First-principles data

hybrid DFT (HSE06) gives Mg on Hf's site next to interstitial H in HfZrO4 (Pc) (an ordered alloy) a defect magnetic moment μ in the q = -1 state of 0 Bohr magnetons and a defect magnetic moment μ in the q = -3 state of 0 Bohr magnetons.
hybrid DFT (HSE06) predicts that phosphorus substituting for sulfur in 2H-MoS2 has a defect magnetic moment μ in the q = -1 state of 0 Bohr magnetons.
hybrid DFT (HSE06) predicts that the chlorine-nitrogen pair (Cl_Te–N_Te) in ZnTe (remark: the host may rearrange around Cl_Te–N_Te(-2)) has a defect magnetic moment μ in the q = -2 state of 0 Bohr magnetons.
hybrid DFT (HSE06) gives the aluminum-vacancy pair (Al_Ga–Vac_Ga) in β-Ga2O3 (remark: the host may rearrange around Al_Ga–v_Ga(-2); Al_Ga–v_Ga can rearrange into a lower defect) a defect magnetic moment μ in the q = -2 state of 1 Bohr magnetons.